formula, space group, system, method, remark, result
VSi2, P6222, "cleavage on the (0001) plane, C40 structure, cut between atomic planes 2.11 Å apart, with V and Si outermost on both sides", r2SCAN meta-GGA, r2SCAN probably overstates the clean faces' magnetism, maximum atomic moment m_max at a rigid cleavage opening of 0.45 Å 0.44 μ_B; maximum atomic moment m_max at a rigid cleavage opening of 0.51 Å 0.47 μ_B; maximum atomic moment m_max at a rigid cleavage opening of 0.6 Å 0.51 μ_B; maximum atomic moment m_max at a rigid cleavage opening of 0.8 Å 0.68 μ_B; maximum atomic moment m_max at a rigid cleavage opening of 1.05 Å 1.02 μ_B; maximum atomic moment m_max at a rigid cleavage opening of 1.4 Å 1.27 μ_B
TaN, "P-6m2, no. 187", "freestanding 2.94-nm-thick (11-20)-oriented thin film, 20-atomic-layer-thick film", PBEsol on rescaled r2SCAN geometries, -, highest atom-resolved magnetic moment 0.25 μ_B; minimum atomic magnetic moment m_min (negative when opposite to the largest moment) 0.00 μ_B; net magnetic moment per 40-atom cell (sum of atomic moments) 0.64 μ_B
Ru2Si, Pnma, "free-standing 0.58 nm diameter [001] nanowire, 15 atoms per repeat, as Ru10Si5", RPBE on rescaled r2SCAN geometries, partly reconstructed from the ideal cut; functionals differ widely on its moments, highest atom-resolved magnetic moment 0.27 μ_B; minimum atomic magnetic moment m_min (negative when opposite to the largest moment) -0.17 μ_B; net magnetic moment per 15-atom cell (sum of atomic moments) 0.70 μ_B
AlN, "P6_3mc, no. 186", "(10-10) cleavage with Ca replacing Al atoms at the fracture plane, wurtzite, 1.62 Ca atoms/nm² (1 per 4 primitive surface cells), charge-neutral supercell, cleaved across an interlayer spacing of 1.79 Å, both faces terminated by Al and N", r2SCAN meta-GGA, -, maximum atomic moment m_max at a rigid cleavage opening of 0.25 Å 0.14 μ_B; maximum atomic moment m_max at a rigid cleavage opening of 0.45 Å 0.21 μ_B; maximum atomic moment m_max at a rigid cleavage opening of 0.65 Å 0.28 μ_B; maximum atomic moment m_max at a rigid cleavage opening of 0.9 Å 0.35 μ_B; maximum atomic moment m_max at a rigid cleavage opening of 1.4 Å 0.45 μ_B; maximum atomic moment m_max at a rigid cleavage opening of 2.2 Å 0.49 μ_B
Co, "P6_3/mmc, no. 194", "freestanding 0.79-nm-thick (0001)-oriented thin film, thickness: 4 atomic layers, adsorbate: F (ordered, top side only), coverage: 9.6 atoms/nm²", r2SCAN on rescaled PBEsol geometries, a lower magnetic state may have been missed, highest atom-resolved magnetic moment 2.05 μ_B; minimum atomic magnetic moment m_min (negative when opposite to the largest moment) 0.12 μ_B; net magnetic moment per 9-atom cell (sum of atomic moments) 15.23 μ_B
Mo3Si, "Pm-3n, no. 223", "freestanding NW (wire axis ∥ [110], D = 0.43 nm), wire stoichiometry Mo5Si2, 7 atoms in the 1D unit cell", RPBE on rescaled r2SCAN geometries, functionals differ widely on its moments, highest atom-resolved magnetic moment 0.29 μ_B; minimum atomic magnetic moment m_min (negative when opposite to the largest moment) -0.26 μ_B; net magnetic moment per 7-atom cell (sum of atomic moments) 0.00 μ_B
AlTi, "P4/mmm, no. 123", "freestanding NW (wire axis ∥ [110], D = 1.14 nm), indexed to the four-atom unit cell, 18 atoms per translational repeat, i.e. Al9Ti9", r2SCAN meta-GGA, "magnetic here, unlike the bulk, perhaps spuriously; another spin state competes", highest atom-resolved magnetic moment 1.38 μ_B; minimum atomic magnetic moment m_min (negative when opposite to the largest moment) -1.36 μ_B; net magnetic moment per 18-atom cell (sum of atomic moments) 2.99 μ_B